First-principles data

Hf2NbAl (space group P4/mmm)
functional: r2SCAN+SOC
DOS within ~0.4 eV of E_F: 0.974 states/eV per atom

Au13Ag3 (space group Amm2)
functional: MS0
DOS within ~0.4 eV of E_F: 0.290 states/eV per atom

L21 MnPd2Sn, point defect Pb_Sn, 1 in 8
functional: DFT (PBEsol)
DOS within ~0.4 eV of E_F: 0.479 states/eV per atom
spin polarisation of the electronic states near the Fermi level: -20.73 %
total spin moment per cell: 33.01 μB
max. atomic spin moment m_s: 3.968 μB

AuCu5Ga2 (space group I4/mmm), point defect Au_Cu (q = 0) (next to 2 Au, 6 Cu and 4 Ga), 32-atom cell
functional: DFT (r2SCAN)
DOS within ~0.4 eV of E_F: 0.285 states/eV per atom

SrAgO2 (space group P4/mmm)
functional: BEEF-vdW
DOS within ~0.4 eV of E_F: 0.189 states/eV per atom

MgCu3Zn9 (space group P-1), neutral Cu vacancy (next to 10 Zn), 26-atom cell
functional: DFT (r2SCAN)
DOS within ~0.4 eV of E_F: 0.248 states/eV per atom

Fe2Co3 (space group I4/mmm)
functional: DFT (PBEsol)
DOS within ~0.4 eV of E_F: 0.841 states/eV per atom
spin polarisation of the electronic states near the Fermi level: -58.61 %
max. atomic spin moment m_s: 2.702 μB

Sc5SeS4 (space group R-3m), Br substituting for Se, 1 in 4
functional: DFT (PBEsol)
DOS within ~0.4 eV of E_F: 0.537 states/eV per atom

TaW3S3Se5 (space group P1), tungsten-site vanadium (next to 1 S and 5 Se), 1 in 6
functional: DFT (LDA)
DOS within ~0.4 eV of E_F: 0.437 states/eV per atom

Ta4CuTe4Se4 (space group I-4m2), neutral B interstitial, 26-atom cell
functional: AM05
DOS within ~0.4 eV of E_F: 0.409 states/eV per atom

Ti6Pt7Al16 (space group Fm-3m), point defect Au_Pt (site 1 of 2), 1 in 7
functional: MS-PBEl
DOS within ~0.4 eV of E_F: 0.320 states/eV per atom

MnSnIn4S8 (space group R3m), point defect S_i (q = 0), 28-atom cell
functional: hybrid DFT (HSE06)
remark: not the ground state; doubtful: the cells may be in different spin or electronic states, so their differences needn't come from the stated change
DOS within ~0.4 eV of E_F: 0.115 states/eV per atom
spin polarisation of the electronic states near the Fermi level: 30.40 %
total spin moment per cell: 5.756 μB
max. atomic spin moment m_s: 3.675 μB

BaCaPtAl (space group R3m), Sr substituting for Ba, 1 in 7
functional: MS1
DOS within ~0.4 eV of E_F: 0.856 states/eV per atom

BaMg6Sn2 (space group P4/mmm), Ag substituting for Mg (14-fold site), 1 in 24
functional: rev-vdW-DF2
DOS within ~0.4 eV of E_F: 0.317 states/eV per atom

UPd2Si2 (space group Fmmm), point defect Cd_Pd, 1 in 12
functional: DFT (PBEsol)
DOS within ~0.4 eV of E_F: 1.444 states/eV per atom
total spin moment per cell: 0.000 μB
max. atomic spin moment m_s: 1.929 μB

TiMo5Al2 (space group R-3m), point defect V_Mo (q = 0) (next to 4 Al, 9 Mo and 1 Ti), 32-atom cell
functional: DFT (LDA)
DOS within ~0.4 eV of E_F: 0.836 states/eV per atom